Simulation summary

With DFT-PBEsol, we obtain for Ti2WSi6 (C222) an electron-phonon coupling constant λ of 0.189 and an electrons' mean free path at 300 K of 16.74 nm. Calculations on Hf2InB2 (Cmmm) (on the lattice of Ti2InB2) with DFT-PBEsol yield an electron-phonon coupling constant λ of 0.288 and an electrons' mean free path at 300 K of 12.74 nm. With DFT-PBEsol, we obtain for Rh3Al (Pm-3m) (on the lattice of Rh3Ga) an electron-phonon coupling constant λ of 0.508 and an electrons' mean free path at 300 K of 3.859 nm. Calculations on TiMo2 (Fd-3m) with DFT-r2SCAN yield an electron-phonon coupling constant λ of 0.292 and an electrons' mean free path at 300 K of 9.866 nm.